Simulation summary

| Crystal | Symmetry | Theory | Remark | Result |
|---|---|---|---|---|
| LaV2Si2C | P4/mmm, #123 | PET-OMAD-S (machine-learned potential) | - | average volume per atom 15 A^3/atom |
| Ge4S7Te | Pm, #6 | DFT (r2SCAN) | doubtful: it includes the strain energy of another functional's geometry | formation energy -0.2 eV/atom |
| BaP2B2O7 | R-3m, #166 | DFT-PBEsol | - | lowest optical phonon frequency at Γ (imaginary shown as negative) 59.19 cm⁻¹; mean electronic dielectric constant ε∞ 3.489; lattice thermal conductivity at room temperature, averaged over x, y and z 4.834 W/(m K); phonon thermal conductivity κph in the plane normal to c at room temperature 6.556 W/(m K); lattice thermal conductivity in the c direction at room temperature 1.389 W/(m K); lattice thermal conductivity (κxx + κyy + κzz)/3 at room temperature with one isotope per element 4.843 W/(m K) |
| Ca3Mg2Cu2P4 | P-3m1, #164 | DFT (r2SCAN) | - | Debye temperature derived from elastic moduli 485.9 K |